First-principles data

When the gas-phase reaction ZrCl4(OH2) → ZrCl4 + H2O is calculated with r2SCAN-D4//PBE0-D3(BJ) (remark: not checked against measurements), the reaction enthalpy for bond cleavage at 298 K is 60.6 kJ mol⁻¹.
We ran ωB97M-V//PBE0-D3(BJ) on the gas-phase reaction Zn(acnac)2 → Zn(acnac) + acnac (acnac: 4-methylamino-3-penten-2-onato) (remark: not checked against measurements) and found that its reaction enthalpy for bond cleavage at 298 K is 407.3 kJ mol⁻¹, its free energy change ΔG for the reaction at 298 K, 1 bar is 344 kJ mol⁻¹, its free energy change ΔG for the reaction at 500 K, 1 bar is 299 kJ mol⁻¹ and its free energy change ΔG for the reaction at 700 K, 1 bar is 254 kJ mol⁻¹.
We ran ωB97M-V//PBE0-D3(BJ) on the gas-phase reaction Pd(PF3)2 → Pd(PF3) + PF3 (remark: not checked against measurements) and found that its reaction enthalpy for bond cleavage at 298 K is 111.1 kJ mol⁻¹, its free energy change ΔG for the reaction at 298 K, 1 bar is 69 kJ mol⁻¹, its free energy change ΔG for the reaction at 500 K, 1 bar is 38 kJ mol⁻¹ and its free energy change ΔG for the reaction at 700 K, 1 bar is 7 kJ mol⁻¹.
When the gas-phase reaction B(OtBu)3 → B(OtBu)2 + OtBu is calculated with PBE0-D3(BJ) (remark: not checked against measurements), the reaction enthalpy for bond cleavage at 298 K is 528.2 kJ mol⁻¹ and the ΔS_rxn at 298 K and 1 bar is 218 J/(mol K).
We ran CCSD(T)//PBE0-D3(BJ) on the gas-phase reaction CrF2 → CrF + F (remark: a large T1 diagnostic) and found that its reaction enthalpy for bond cleavage at 298 K is 509.9 kJ mol⁻¹.
When the gas-phase reaction LaEt3 → LaEt2 + Et is calculated with r2SCAN-D4//PBE0-D3(BJ) (remark: not checked against measurements), the reaction enthalpy for bond cleavage at 298 K is 241.6 kJ mol⁻¹.
When the gas-phase reaction BMe2(Me-amd) → BMe(Me-amd) + Me (Me-amd: N,N'-dimethylacetamidinato) is calculated with ωB97M(2)//PBE0-D3(BJ) (remark: not checked against measurements), the reaction enthalpy for bond cleavage at 298 K is 344.5 kJ mol⁻¹.
We ran r2SCAN-D4//PBE0-D3(BJ) on the gas-phase reaction TiCp(OMe)3 → TiCp(OMe)2 + OMe (remark: not checked against measurements) and found that its reaction enthalpy for bond cleavage at 298 K is 351.9 kJ mol⁻¹.
We ran r2SCAN-D4//PBE0-D3(BJ) on the gas-phase reaction SOCl2 → SCl2 + O (remark: not checked against measurements) and found that its reaction enthalpy for bond cleavage at 298 K is 457.4 kJ mol⁻¹.
When the gas-phase reaction BiH2Et → BiH2 + Et is calculated with ωB97M-V//PBE0-D3(BJ) (remark: not checked against measurements), the reaction enthalpy for bond cleavage at 298 K is 188.5 kJ mol⁻¹, the free energy change ΔG for the reaction at 298 K, 1 bar is 137 kJ mol⁻¹, the free energy change ΔG for the reaction at 500 K, 1 bar is 101 kJ mol⁻¹ and the free energy change ΔG for the reaction at 700 K, 1 bar is 67 kJ mol⁻¹.
We ran r2SCAN-D4//PBE0-D3(BJ) on the gas-phase reaction Zr(NMe2)3(OMe) → Zr(NMe2)3 + OMe (remark: not checked against measurements) and found that its reaction enthalpy for bond cleavage at 298 K is 453.1 kJ mol⁻¹.
When the gas-phase reaction Y(nPr)3 → Y(nPr)2 + nPr is calculated with r2SCAN-D4//PBE0-D3(BJ) (remark: not checked against measurements), the reaction enthalpy for bond cleavage at 298 K is 254.8 kJ mol⁻¹.
We ran r2SCAN-D4//PBE0-D3(BJ) on the gas-phase reaction HfF4(NCMe) → HfF4 + MeCN (NCMe: acetonitrile) (remark: not checked against measurements) and found that its reaction enthalpy for bond cleavage at 298 K is 75.1 kJ mol⁻¹.
When the gas-phase reaction Zn(acac)2(OH2) → Zn(acac)2 + H2O (acac: acetylacetonato) is calculated with ωB97M(2)//PBE0-D3(BJ) (remark: not checked against measurements; a ligand is only loosely held), the reaction enthalpy for bond cleavage at 298 K is 22.1 kJ mol⁻¹.
When the gas-phase reaction SiEtF3 → SiF3 + Et is calculated with ωB97M(2)//PBE0-D3(BJ), the reaction enthalpy for bond cleavage at 298 K is 411.9 kJ mol⁻¹.
When the gas-phase reaction LaCl2(OtBu) → LaCl2 + OtBu is calculated with r2SCAN-D4//PBE0-D3(BJ) (remark: not checked against measurements), the reaction enthalpy for bond cleavage at 298 K is 477.8 kJ mol⁻¹.
We ran ωB97M(2)//PBE0-D3(BJ) on the gas-phase reaction MoCl(NMe2)4 → MoCl(NMe2)3 + NMe2 (remark: not checked against measurements) and found that its reaction enthalpy for bond cleavage at 298 K is 188.8 kJ mol⁻¹.
When the gas-phase reaction ZrCl3(OSiH3) → ZrCl2(OSiH3) + Cl is calculated with r2SCAN-D4//PBE0-D3(BJ) (remark: not checked against measurements), the reaction enthalpy for bond cleavage at 298 K is 488.5 kJ mol⁻¹.
When the gas-phase reaction Ru(hfac)2(CO)2 → Ru(hfac)(CO)2 + hfac (hfac: hexafluoroacetylacetonato) is calculated with ωB97M(2)//PBE0-D3(BJ) (remark: not checked against measurements), the reaction enthalpy for bond cleavage at 298 K is 361.7 kJ mol⁻¹.
When the gas-phase reaction P(vinyl)3 → P(vinyl)2 + vinyl is calculated with ωB97M-V//PBE0-D3(BJ) (remark: not checked against measurements), the reaction enthalpy for bond cleavage at 298 K is 310.5 kJ mol⁻¹, the free energy change ΔG for the reaction at 298 K, 1 bar is 257 kJ mol⁻¹, the free energy change ΔG for the reaction at 500 K, 1 bar is 220 kJ mol⁻¹ and the free energy change ΔG for the reaction at 700 K, 1 bar is 183 kJ mol⁻¹.
When the gas-phase reaction AlMe2(CH2SiMe3) → AlMe2 + CH2SiMe3 is calculated with CCSD(T)//PBE0-D3(BJ) (remark: not checked against measurements), the reaction enthalpy for bond cleavage at 298 K is 352.9 kJ mol⁻¹.
We ran CCSD(T)//PBE0-D3(BJ) on the gas-phase reaction BMe2(OEt) → BMe2 + OEt (remark: not checked against measurements) and found that its reaction enthalpy for bond cleavage at 298 K is 575.8 kJ mol⁻¹.
We ran PBE0-D3(BJ) on the gas-phase reaction SiCl3(OtBu) → SiCl3 + OtBu (remark: not checked against measurements) and found that its reaction enthalpy for bond cleavage at 298 K is 466.1 kJ mol⁻¹ and its ΔS_rxn at 298 K and 1 bar is 187 J/(mol K).
When the gas-phase reaction TeH(NMe2) → TeH + NMe2 is calculated with PBE0-D3(BJ) (remark: not checked against measurements; spin-orbit coupling is treated only roughly), the reaction enthalpy for bond cleavage at 298 K is 159.3 kJ mol⁻¹ and the ΔS_rxn at 298 K and 1 bar is 162 J/(mol K).
We ran ωB97M(2)//PBE0-D3(BJ) on the gas-phase reaction GaF3(OH2) → GaF3 + H2O (remark: this method missed its lab check) and found that its reaction enthalpy for bond cleavage at 298 K is 101.0 kJ mol⁻¹.
When the gas-phase reaction WCl5(OSiMe3) → WCl5 + OSiMe3 is calculated with r2SCAN-D4//PBE0-D3(BJ) (remark: not checked against measurements; spin-orbit coupling is treated only roughly), the reaction enthalpy for bond cleavage at 298 K is 346.7 kJ mol⁻¹.
We ran r2SCAN-D4//PBE0-D3(BJ) on the gas-phase reaction Hf(NMe2)4(CO) → Hf(NMe2)4 + CO (remark: not checked against measurements) and found that its reaction enthalpy for bond cleavage at 298 K is 27.5 kJ mol⁻¹.
When the gas-phase reaction Si(iBu)F3 → SiF3 + iBu is calculated with r2SCAN-D4//PBE0-D3(BJ), the reaction enthalpy for bond cleavage at 298 K is 379.7 kJ mol⁻¹.
When the gas-phase reaction Sn(vinyl)4 → Sn(vinyl)3 + vinyl is calculated with ωB97M(2)//PBE0-D3(BJ) (remark: not checked against measurements), the reaction enthalpy for bond cleavage at 298 K is 325.4 kJ mol⁻¹.
When the gas-phase reaction GaMe(NH2)2 → Ga(NH2)2 + Me is calculated with CCSD(T)//PBE0-D3(BJ) (remark: not checked against measurements; a structure keeps a stray imaginary mode), the reaction enthalpy for bond cleavage at 298 K is 331.3 kJ mol⁻¹.
We ran PBE0-D3(BJ) on the gas-phase reaction InH3(NCMe) → InH3 + MeCN (NCMe: acetonitrile) (remark: this method missed its lab check) and found that its reaction enthalpy for bond cleavage at 298 K is 50.4 kJ mol⁻¹ and its ΔS_rxn at 298 K and 1 bar is 109 J/(mol K).
We ran ωB97M(2)//PBE0-D3(BJ) on the gas-phase reaction SiH4 → SiH3 + H and found that its reaction enthalpy for bond cleavage at 298 K is 386.2 kJ mol⁻¹.